DFT results

| compound | symmetry | system | theory | remark | VBM depth below vacuum [eV] |
|---|---|---|---|---|---|
| potassium vanadium selenide (KVSe₂) | #194 | (112̄0) facet, thickness t = 6.9 Å | GGA-PBEsol | doubtful: the cells may differ in a second way, such as a distortion that only some of them made, so their differences needn't come from the stated change | 3.12 |